First-principles data

[WC] NiIr5 in Cmmm, +2% biaxial strain in the (001) plane: density of states within about 0.2 eV of the Fermi level = 1.276 states/eV per atom
[PET-OMat-S (machine-learned potential)] Ta2W3N5 in Amm2, at 10 GPa: volume = 10.3 Å³ per atom
[HSE06] UNCl in P4/nmm, +3% uniaxial strain along [001], other dimensions held (remark: doubtful): computed band gap = 0.68 eV
[BLYP] Mg1 Ni5 Sn1 in P4/mmm, in the unit cell of MgPd₅Sn: computed band gap = 0.00 eV